When a surface Al atom (bonded to 4 O, and to Br of the adsorbate; 1.4 Å below the adsorbate-free surface's top heavy atom) beside reacted SiBr4 (split into Br3HOSi (with OH from the slab, with no bond to the surface) and Br (on Al)) on OH-terminated amorphous Al2O3 (7.2 OH nm⁻²) (θ = 0.90 nm⁻²) is calculated with r²SCAN ΔSCF on r²SCAN+rVV10 geometries (remark: its lab check passed, but had no case like this; one small patch, and a learned potential made the glass; the surface is metastable, as it has a lower form; its calibration, in a metal, may not carry over; other products may be lower), the BE(Al 2p3/2) relative to E_vac of the surface prior to adsorption (single-line experimental calibration) is 79.73 eV.